[r²SCAN+rVV10] OH-terminated α-cristobalite SiO₂(101) with 4.9 single Si-OH groups per nm², band of the O-H stretch of hydrogen-bonded OH bonded to Si (mixed with the O-H stretch of hydrogen-bonded OH bonded to Hf and Si; one mode per cell) at the reacting site after the step O-HfI3* + H2O → O-HfI2(OH)* + HI (earlier: HfI4 binds at O-H and loses I as HI), cell area 1.6 nm² (remark: the product may have lower forms): mean length of the stretching bonds = 0.976 Å, Cartesian force constant between the bond's two atoms (along the bond) = 42.3 eV/Å², share of the named motion in the band = 72 %, hydrogen-bond length from H to O = 1.81 Å
[rev-vdW-DF2] amorphous InGaZnO4 with 6.9 OH per nm², band of the symmetric C-H stretch of CH3 bonded to Sn (3 modes per cell) at the reacting site before the step O-SnMe3* + H2O → O-SnMe2(OH)* + CH4 (earlier: SnMe4 binds at O-H and loses Me as CH4), 1.2 nm² cell (remark: one small patch, and a learned potential made the glass): mean length of the stretching bonds = 1.100 Å